{"compound": "Mo₃Ta₂V₂", "space_group": "C2/m", "method": "DFT-r2SCAN", "Ta 5d orbital occupancy per atom": 4.0, "Ta 5d-band center vs. EF (occupied states) [eV]": -2.08, "V 3d orbital occupancy per atom": 3.9, "V 3d-band center vs. EF (occupied states) [eV]": -1.37, "Mo 4d orbital occupancy per atom": 5.3, "Mo 4d-band center vs. EF (occupied states) [eV]": -2.19}
{"compound": "GeSiV₂Zr₂", "space_group": "P4mm", "method": "DFT-r2SCAN", "Ge 4p orbital occupancy per atom": 3.2, "Ge 4p-band center vs. EF (occupied states) [eV]": -3.01, "Si 3p orbital occupancy per atom": 3.1, "Si 3p-band center vs. EF (occupied states) [eV]": -2.97}
{"compound": "Bi₃Pd₁₂Te", "space_group": "P4/mmm", "method": "DFT-r2SCAN", "Pd 4d orbital occupancy per atom": 9.3, "Pd 4d-band center vs. EF (occupied states) [eV]": -2.78, "Bi 6s orbital occupancy per atom": 1.7, "Bi 6s-band center vs. EF (occupied states) [eV]": -11.50, "Bi 6p orbital occupancy per atom": 2.9, "Bi 6p-band center vs. EF (occupied states) [eV]": -4.73}
{"compound": "C22H16N2O14", "space_group": "P-1", "method": "r2SCAN+rVV10", "N 2p orbital occupancy per atom": 2.2, "centroid of the occupied N 2p PDOS (E_VBM = 0) [eV]": -6.74}
{"compound": "CoCr₄InSe₈", "space_group": "F4̄3m", "method": "DFT-r2SCAN", "Co 3d orbital occupancy per atom": 7.5, "Co 3d-band center vs. EF (occupied states) [eV]": -3.00, "In 5s orbital occupancy per atom": 1.0, "In 5s-band center vs. EF (occupied states) [eV]": -7.43, "In 5p orbital occupancy per atom": 1.6, "Cr 3d orbital occupancy per atom": 4.7}
{"compound": "Na5Bi(P2O7)2", "space_group": "P-1", "method": "DFT-r2SCAN", "Bi 6s orbital occupancy per atom": 1.8, "centroid of the occupied Bi 6s PDOS (E_VBM = 0) [eV]": -7.81, "Bi 6p orbital occupancy per atom": 1.2, "centroid of the occupied Bi 6p PDOS (E_VBM = 0) [eV]": -4.26, "P 3p orbital occupancy per atom": 1.1, "centroid of the occupied P 3p PDOS (E_VBM = 0) [eV]": -4.95}
{"compound": "Co₅Si", "space_group": "C2/m", "method": "DFT-r2SCAN", "Co 3d orbital occupancy per atom": 7.8, "Co 3d-band center vs. EF (occupied states) [eV]": -3.02, "Si 3p orbital occupancy per atom": 3.2, "Si 3p-band center vs. EF (occupied states) [eV]": -5.29}
{"compound": "Ag₂Au₉Ca", "space_group": "R3̄m", "method": "DFT-r2SCAN", "Ag 4d orbital occupancy per atom": 9.9, "Ag 4d-band center vs. EF (occupied states) [eV]": -4.17, "Au 5d orbital occupancy per atom": 9.8, "Au 5d-band center vs. EF (occupied states) [eV]": -4.54}
{"compound": "La2Pd21Si6", "space_group": "Fm-3m", "method": "DFT-r2SCAN", "Si 3p orbital occupancy per atom": 2.8, "Si 3p-band center vs. EF (occupied states) [eV]": -4.37}
{"compound": "AlAu₅", "space_group": "C2/m", "method": "DFT-r2SCAN", "Au 5d orbital occupancy per atom": 9.7, "Au 5d-band center vs. EF (occupied states) [eV]": -4.73, "Al 3p orbital occupancy per atom": 2.5, "Al 3p-band center vs. EF (occupied states) [eV]": -4.86}
{"compound": "Lu₂O₇Zr₂", "space_group": "C2/m", "method": "DFT-r2SCAN", "Lu 5d orbital occupancy per atom": 1.2, "centroid of the occupied Lu 5d PDOS (E_VBM = 0) [eV]": -2.27, "Lu 4f orbital occupancy per atom": 14, "centroid of the occupied Lu 4f PDOS (E_VBM = 0) [eV]": -1.45, "Zr 4d orbital occupancy per atom": 1.8, "centroid of the occupied Zr 4d PDOS (E_VBM = 0) [eV]": -2.52}
{"compound": "C₁₉H₁₃BF₂N₂O₂", "space_group": "Cc", "method": "r2SCAN+rVV10", "C 2p orbital occupancy per atom": 2.7, "centroid of the occupied C 2p PDOS (E_VBM = 0) [eV]": -5.08, "H 1s orbital occupancy per atom": 0.7, "centroid of the occupied H 1s PDOS (E_VBM = 0) [eV]": -6.02, "B 2p orbital occupancy per atom": 1.0, "centroid of the occupied B 2p PDOS (E_VBM = 0) [eV]": -7.45}
{"compound": "Ir₂La₃Pd₂Sn₄", "space_group": "Immm", "method": "DFT-r2SCAN", "La 5d orbital occupancy per atom": 2.0, "La 5d-band center vs. EF (occupied states) [eV]": -2.30, "La 4f orbital occupancy per atom": 0.2, "La 4f-band center vs. EF (occupied states) [eV]": -1.66, "Ir 5d orbital occupancy per atom": 8.1, "Ir 5d-band center vs. EF (occupied states) [eV]": -2.75}
{"compound": "Mg2NF", "space_group": "I41/amd", "method": "DFT-r2SCAN", "N 2p orbital occupancy per atom": 5.1, "centroid of the occupied N 2p PDOS (E_VBM = 0) [eV]": -1.32, "F 2p orbital occupancy per atom": 5.8, "centroid of the occupied F 2p PDOS (E_VBM = 0) [eV]": -6.52}
{"compound": "Cr₂Fe₃O₂₄P₆Sb", "space_group": "P1", "method": "r2SCAN+U", "Fe 3d orbital occupancy per atom": 5.6, "centroid of the occupied Fe 3d PDOS (E_VBM = 0) [eV]": -7.90, "Cr 3d orbital occupancy per atom": 4.3, "centroid of the occupied Cr 3d PDOS (E_VBM = 0) [eV]": -2.02, "Sb 5s orbital occupancy per atom": 0.7, "centroid of the occupied Sb 5s PDOS (E_VBM = 0) [eV]": -12.75}
{"compound": "Ac2ScInO6", "space_group": "P21/c", "method": "DFT-r2SCAN", "Sc 3d orbital occupancy per atom": 1.2, "centroid of the occupied Sc 3d PDOS (E_VBM = 0) [eV]": -2.19, "In 5s orbital occupancy per atom": 0.5, "centroid of the occupied In 5s PDOS (E_VBM = 0) [eV]": -4.83, "In 5p orbital occupancy per atom": 0.7, "centroid of the occupied In 5p PDOS (E_VBM = 0) [eV]": -2.90}
{"compound": "Rh₃Ti₅", "space_group": "P4/mmm", "method": "DFT-r2SCAN", "Ti 3d orbital occupancy per atom": 2.8, "Ti 3d-band center vs. EF (occupied states) [eV]": -1.99, "Rh 4d orbital occupancy per atom": 8.3, "Rh 4d-band center vs. EF (occupied states) [eV]": -3.59}
{"compound": "InPd₃Sb₂", "space_group": "Cmcm", "method": "DFT-r2SCAN", "Sb 5s orbital occupancy per atom": 1.6, "Sb 5s-band center vs. EF (occupied states) [eV]": -9.66, "Sb 5p orbital occupancy per atom": 3.2, "Sb 5p-band center vs. EF (occupied states) [eV]": -3.53}
{"compound": "Br₄CeILi", "space_group": "C2/m", "method": "r2SCAN+rVV10", "Ce 5d orbital occupancy per atom": 2.0, "Ce 4f orbital occupancy per atom": 1.0, "centroid of the occupied Ce 4f PDOS (E_VBM = 0) [eV]": -0.89, "I 5p orbital occupancy per atom": 5.1, "centroid of the occupied I 5p PDOS (E_VBM = 0) [eV]": -1.15, "Br 4p orbital occupancy per atom": 5.4}
{"compound": "AgLa₂Si", "space_group": "P2₁/m", "method": "DFT-r2SCAN", "La 5d orbital occupancy per atom": 2.1, "La 5d-band center vs. EF (occupied states) [eV]": -1.73, "La 4f orbital occupancy per atom": 0.1, "La 4f-band center vs. EF (occupied states) [eV]": -1.42, "Ag 4d orbital occupancy per atom": 9.7, "Ag 4d-band center vs. EF (occupied states) [eV]": -5.30}
{"compound": "CuGa₄PdY₂", "space_group": "Amm2", "method": "DFT-r2SCAN", "Y 4d orbital occupancy per atom": 2.1, "Y 4d-band center vs. EF (occupied states) [eV]": -2.59, "Pd 4d orbital occupancy per atom": 9.2, "Pd 4d-band center vs. EF (occupied states) [eV]": -3.71, "Cu 3d orbital occupancy per atom": 9.7, "Cu 3d-band center vs. EF (occupied states) [eV]": -3.50}
{"compound": "Ga₄Pd₃RhSr₂", "space_group": "P4̄m2", "method": "DFT-r2SCAN", "Rh 4d orbital occupancy per atom": 8.5, "Rh 4d-band center vs. EF (occupied states) [eV]": -2.39, "Pd 4d orbital occupancy per atom": 9.3, "Pd 4d-band center vs. EF (occupied states) [eV]": -3.52, "Ga 4s orbital occupancy per atom": 1.3, "Ga 4s-band center vs. EF (occupied states) [eV]": -6.49}
{"compound": "BH₄LiO₄", "space_group": "Pbca", "method": "DFT-r2SCAN", "H 1s orbital occupancy per atom": 0.4, "centroid of the occupied H 1s PDOS (E_VBM = 0) [eV]": -5.85, "B 2p orbital occupancy per atom": 1.1, "centroid of the occupied B 2p PDOS (E_VBM = 0) [eV]": -5.21, "O 2p orbital occupancy per atom": 5.0, "centroid of the occupied O 2p PDOS (E_VBM = 0) [eV]": -2.89}
{"compound": "PoSnZr", "space_group": "P4/nmm", "method": "r2SCAN+rVV10", "Zr 4d orbital occupancy per atom": 3.1, "Zr 4d-band center vs. EF (occupied states) [eV]": -2.56, "Sn 5s orbital occupancy per atom": 1.3, "Sn 5s-band center vs. EF (occupied states) [eV]": -7.96, "Sn 5p orbital occupancy per atom": 2.8, "Sn 5p-band center vs. EF (occupied states) [eV]": -3.47}